First-principles data

compound & space group & system & functional & remark & result \\
\hline
am-In2O3 & - & O atom (neighbours In at 2.10 Å (which has 5 O), In at 2.15 Å (6 O), In at 2.23 Å (6 O); 1.64 Å from the defect) at an O vacancy holding one H (charge +1; as H on metal; the missing O was bonded to 4 In; nearest metals In at 2.3 Å, In at 2.4 Å, In at 2.5 Å, In at 2.5 Å and In at 3.0 Å) & r2SCAN & such values missed their lab check; a learned potential made the glass & ¹⁷O C_Q 3.61 MHz; EFG tensor asymmetry 0.31 \\
reaction Ir(C2H4)2(Cp)* → Ir(C2H4)2* + (Cp)* on Ir(211) precovered with 5.5 H per nm² & - & periodic surface cell of 1.82 square nanometres & RPBE//rev-vdW-DF2 & the barrier may be far too high, as the path may not begin at the reactant's lowest pose; the clean surface was searched harder than the layer & transition-state energy relative to that on the clean surface, both referenced to the gas phase 3.67 eV \\
anatase TiO2 & I41/amd & Co on Ti's site, charge 0, spin 1/2, about C2v symmetry, nucleus: O with 2 Ti at 1.90 to 1.98 Å and 1 Co at 1.91 Å, 1.91 Å from the atom with the most spin, mean of 2 alike & HSE06 & a lower, rearranged state exists & ¹⁷O isotropic hyperfine coupling constant 4.01 MHz; ¹⁷O anisotropic HFCC A_aniso (A∥ = A_iso + 2A_aniso) 4.24 MHz; C_Q(¹⁷O) -5.00 MHz; asymmetry parameter of the electric-field-gradient (EFG) tensor 0.26; net unpaired spin inside the atomic Voronoi polyhedron -0.035 electrons; s-orbital spin population in the atom's PAW sphere -0.001 electrons \\
first transition state in the aqueous oxidation of the Si-Si bond of Si(OH)-Si at a corner of a ten-atom cage cut from silicon and capped with H, as on a (111) face (a cluster model of silicon) by H2O2 with HF & - & 3 further explicit waters, etchant at 1 mol/L, its parts already together, multistep oxidation; at this point: Si-O forms and 3 H transfers & ωB97M-V/SMD//B3LYP-D4 & - & Si-Si Wiberg bond order (bond to the leaving group) 0.96; IAO charge on the central Si atom 0.62 e; IAO charge on the leaving Si 0.21 e; Wiberg bond index (WBI) for the incipient Si–O bond 0.30 \\
GaN & - & (B_{Ga}–Fe_{Ga}) defect complex, charge -1, spin 2, about C1 symmetry, nucleus: Ga with 4 N at 1.91 to 2.00 Å, 3.09 Å from the atom with the most spin & r²SCAN on HSE06 geometries & the isotropic part lacks core polarization; in a test radical the isotropic part was over 25% off the all-electron value & A_iso(⁶⁹Ga) 5.24 MHz; ⁶⁹Ga anisotropic hyperfine parameter b (A∥ = a + 2b) 0.61 MHz \\
a-GaZnO (Ga:Zn = 1:2) & - & O atom (bonded to 1 Ga and 2 Zn; 3.89 Å from the defect) at an O vacancy holding two H (charge +2; as one H on metal and a hydroxyl; the missing O was bonded to 1 Ga and 3 Zn; nearest metals Ga at 1.7 Å, Zn at 2.1 Å, Zn at 2.3 Å, Zn at 2.9 Å and Ga at 3.4 Å) & HSE06 on r²SCAN geometries & such values missed their lab check; a learned potential made the glass & ¹⁷O C_Q 4.36 MHz \\
GaP & - & (Cd_{Ga}–V_{P}) defect complex, charge 0, atom: P with 3 Ga at 2.33 to 2.36 Å and 1 Cd at 2.65 Å, 2.6 Å from the defect & r2SCAN & - & net Bader charge on P in the ground state -0.79 e; Δq_Bader(P) relative to the pristine bulk 0.01 e \\
SiIN(C(CH3)(NCH3))(CH3)* → SiN(C(CH3)(NCH3))(CH3)* + I* on the Co/Si-terminated CoSi2(110) surface & - & - & optB88-vdW//rev-vdW-DF2 & the same calculation in rev-vdW-DF2 missed its lab check; the barrier may be too low, as DFT didn't follow the whole path & E_TS − E_IS, with the adsorbed reactant as initial state 0.36 eV \\
bare rutile GeO2(110) & - & ordered monolayer of the carboxylic acid C19H38O2 (R-COOH → RCOO* + H*, R = octadecyl, H* on a surface anion), 3.74 × 10¹⁴ molecules/cm², 2 per cell & optB88-vdW on rev-vdW-DF2 geometries & this kind of calculation missed its lab check; sensitive to the slab's thickness; such changes were mostly too negative & change in work function after coating, taken as the vacuum-level step with band bending neglected -2.47 eV \\
IrSi & Pnma & Ar migration by the interstitial mechanism, on the way Ar takes a site of Si and pushes that atom out & r²SCAN+rVV10 on rescaled r²SCAN geometries & not checked against measurements; the small cell strains the interstitial, raising its energy; the small cell strains the saddle, raising its energy; a lower path may have been missed & activation energy for migration in the (001) plane neglecting zero-point energy 3.02 eV; diffusion barrier in the (001) plane with r2SCAN zero-point correction 3.02 eV \\
excess hydrogen atom in a-W36Si14N50 & - & in one cell, at the highest saddle of the easiest endless path, with nearby atoms N 1.26, W 1.84, N 2.20 Å away & r2SCAN & a learned potential made the glass & imaginary mode frequency of H, lowest of three, host atoms frozen 1136 cm⁻¹; H vibrational frequency (host atoms fixed, middle of three modes) 903 cm⁻¹; wavenumber of the highest of three localised hydrogen modes in a rigid host 1750 cm⁻¹ \\
otherwise H-terminated Si(110) & - & reaction BH3(g) → BH2* + H* (dissociative adsorption) at two top atoms that face each other across a trough (bare Si and bare Si), 1.25 nm² simulation cell & HSE06-D3(BJ)//r²SCAN+rVV10 & not checked against measurements & energy of reaction, from isolated reactants to product -2.20 eV \\
bare (100)-oriented ZrN surface & - & ordered monolayer of the thiol C4H10S (R-SH → RS* + ½ H2, R = butyl), 4.77 × 10¹⁴ molecules/cm², 1 per cell & rev-vdW-DF2 & this kind of calculation missed its lab check; such tilts were far too large & chain tilt with respect to the substrate normal 29 ° \\
amorphous In-Ga-Zn oxide (In:Ga:Zn = 2:1:3) & - & O atom (of a hydroxyl; neighbours Zn at 1.99 Å (which has 4 O), Zn at 2.13 Å (4 O), Zn at 2.16 Å (5 O); H at 0.987 Å; 0.99 Å from the defect) at interstitial H (charge +1; as a hydroxyl; nearest metals Zn at 2.3 Å, Zn at 2.5 Å, Zn at 2.5 Å, Zn at 2.6 Å and Ga at 2.8 Å), 1 eV broadening, energy scale calibrated to ZnO's measured peak & r²SCAN with half a core hole & not checked against measurements; a learned potential made the glass & absolute height of the 1st of 2 peaks in the oxygen K-edge absorption spectrum 1.09 Mb; O K-edge XANES peak height (absolute cross section, 2nd of 2 peaks) 1.34 Mb \\
gas-phase protolysis Ta((CH3)3CN)(N(CH3)2)3 + HI → Ta((CH3)3CN)(N(CH3)2)2I + HN(CH3)2 & - & - & ωB97X-D3(BJ) & - & Ta-I bond length in the first product (bond formed by the reaction) 2.68 Å; Mayer bond order of the new Ta-I bond in the first product 1.00; Hirshfeld stockholder charge on the first product's tantalum atom 0.58 e; newly formed H–N bond distance in product 2 1.01 Å; Mayer bond order (MBO) of the newly formed H–N bond in the second product 0.98 \\
4H-SiC & - & Be_{C}, 4H polytype, charge +3, spin 1/2, on the quasi-cubic site of C, about C1 symmetry, nucleus: C with 1 Be at 1.83 Å and 4 Si at 1.89 to 1.95 Å, 4.94 Å from the atom with the most spin & DD-PBE0 on HSE06 geometries & - & A_iso(¹³C) 34.2 MHz; dipolar part of the ¹³C hyperfine interaction, (A∥ − A_iso)/2 6.47 MHz; net unpaired spin inside the atomic Voronoi polyhedron 0.067 electrons \\
IrO2 & P42/mnm & Si on O's site & r2SCAN & - & Si Bader charge 2.66 e; μ(Si) 0 μB; trace of the relaxation volume tensor 8.2 Å3; nearest Si–O separation 1.73 Å \\
Si2Cl6 adsorbed on Co/Si-terminated CoSi(100) precovered with 6.8 Cl per nm² & - & 1.17 nm² cell & optB88-vdW//rev-vdW-DF2 & the same calculation in rev-vdW-DF2 missed its lab check on clean surfaces & adsorption energy (negative values indicate binding) -0.67 eV \\
amorphous 3:2:1 indium-gallium-zinc oxide & - & Zn atom (bonded to 4 O; 2.64 Å from the defect) at interstitial H (charge -1; as a hydroxyl; nearest metals Ga at 2.5 Å, In at 2.6 Å, Zn at 2.6 Å, Zn at 3.0 Å and In at 3.1 Å) & LAK on r²SCAN geometries & such values missed their lab check; a learned potential made the glass; it may ionize in a larger cell; metals trap two of the electrons, and in HSE06 such forms are almost never as stable as charge +1; includes a lasting rearrangement of the glass & ⁶⁷Zn quadrupolar coupling constant C_Q 27.5 MHz \\
HF2⁻ + NH4⁺ cleavage of Si(OH)3-H at its Si-H bond in water & - & 3 additional explicit water molecules, 1 M preassociated etchant, associative pathway & ωB97M-V/SMD//B3LYP-D4 & this method missed its lab check & ΔE_el(separated reactants → reactant complex) -53.2 kJ mol⁻¹; ΔE_elec of TS1 (Si-F formation) vs. separated reactants -11.9 kJ mol⁻¹; E_el(adduct intermediate) − E_el(separated reactants) -39.4 kJ mol⁻¹; electronic energy of TS2 (Si–H bond cleavage and H transfer) relative to separated reactants 1.6 kJ mol⁻¹; relative electronic energy of the product complex (separated reactants set to zero) -124.5 kJ mol⁻¹ \\
S diffusion along the coincidence interface of Ir(111) with two sheets of graphene & - & 13:16 interface supercell, layers twisted by 13.9°, graphene lattice strained -0.5% and -0.5% & RPBE+D4 & the same calculation in r2SCAN missed its lab check; an idealized interface & activation energy Q for diffusion parallel to [-101], incl. any defect formation 0.85 eV; activation energy Q for diffusion parallel to [1-21], incl. any defect formation 0.85 eV; minimum activation energy over directions, referenced to bulk diffusion -2.74 eV; activation enthalpy of s·δ·D_gb relative to volume diffusion, lowest-energy direction -6.14 eV \\
single Ag atom adsorbed on Cu(110) & - & - & transition-state theory on PBEsol with r²SCAN+rVV10's prefactor & the same calculation in r2SCAN+rVV10 missed its lab check on barriers & single-path hopping rate in the most favorable direction at 25 °C 1.6e+07 s⁻¹; single-path hopping rate in the most favorable direction at 100 °C 1.6e+08 s⁻¹; single-path hopping rate in the most favorable direction at 250 °C 2.3e+09 s⁻¹; single-path hopping rate in the most favorable direction at 400 °C 1e+10 s⁻¹ \\
the aqueous equilibrium [MoO(OH)3(H2O)] + C6H6O2 ⇌ [MoO(C6H4O2)(OH)(H2O)2] + H2O & - & ligand, in any protonation state: catecholate & r²SCAN-D4/SMD//B3LYP-D4 with 12 explicit outer waters & not checked against measurements, and ωB97M-V/SMD's mean absolute error on binding constants is 2.5 log units & decimal logarithm of the equilibrium constant K at 25 °C 3.5 \\
aqueous-phase scission of the silicon–nitrogen bond in Si(CH3)(NH2)2-NHSiH3 (a molecular model for SiCN) by the H2PO4⁻ ion & - & 3 extra explicit H2O, [etchant] = 1 M, associative pathway & ωB97M-V/C-PCM//B3LYP-D4 & this method missed its lab check; probably overstates the barrier, as another protonated group would leave first; ωB97M-V's Si-N barriers are far below those from measured etch rates & Gibbs free energy barrier at 25 °C (largest rise from the reactants or any preceding minimum, including off-path minima) 41.2 kJ mol⁻¹; log10 of the reaction rate per bond in 1/s from the Eyring equation at 25 °C with 1 M etchant 5.6 \\